Computed values

* tetragonal Pt$_2$HfB$_2$ [I4/mmm, no. 139]: DFT (LDA) E$_{form}$ -0.61 eV/atom
* cubic In$_4$P$_3$Bi [P$\bar{4}$3m, no. 215]: PET-OMat-S+D3(BJ) (machine-learned potential) E$_{form}$ -0.05 eV/atom
* tetragonal SnAg$_2$Cu [I4/mmm, no. 139]: hybrid DFT (HSE06) E$_{form}$ 0.04 eV/atom
* tetragonal AgRbC$_2$ [P4/mmm, no. 123]: rMS-RPBEl E$_{form}$ 0.28 eV/atom
* orthorhombic Au$_3$Cu$_3$As$_2$ [Fmmm, no. 69]: PET-MAD-S 1.6 (machine-learned potential) E$_{form}$ 0.44 eV/atom
* tetragonal Ga$_2$Ag$_2$La [I4/mmm, no. 139]: DFT-PBEsol E$_{form}$ -0.45 eV/atom
* orthorhombic Nb$_2$TaSb$_3$ [Imm2, no. 44]: OFR2 (remark: doubtful: it includes the strain energy of another functional's geometry) E$_{form}$ -0.14 eV/atom
* Ag2ZnSiSe3S [P1]: hybrid DFT (HSE06) E$_{form}$ -0.53 eV/atom
* RbGaCl3 [C2/m]: DFT (LDA) (remark: doubtful: it includes the strain energy of another functional's geometry) E$_{form}$ -1.61 eV/atom
* cubic AgCdScY [F$\bar{4}$3m, no. 216]: DFT (r2SCAN) E$_{form}$ -0.32 eV/atom
* orthorhombic PbCsCl$_3$ [Cmcm, no. 63]: PET-OMat-S (machine-learned potential) E$_{form}$ -1.70 eV/atom
* cubic Sc$_4$Sb$_3$Se [Pm$\bar{3}$m, no. 221]: DFT (r2SCAN) E$_{form}$ -1.30 eV/atom
* Ba6PtAg [Amm2]: PET-OMat-S (machine-learned potential) E$_{form}$ -0.29 eV/atom
* rhombohedral AlZn$_2$Y$_4$Li [R$\bar{3}$m, no. 166]: DFT (r2SCAN) E$_{form}$ -0.30 eV/atom
* K2Ag2ThS4 [C2/m]: r2SCAN+D4+SOC E$_{form}$ -1.42 eV/atom
* monoclinic AlScY$_2$O$_6$ [C2/m, no. 12]: DFT (r2SCAN) E$_{form}$ -3.69 eV/atom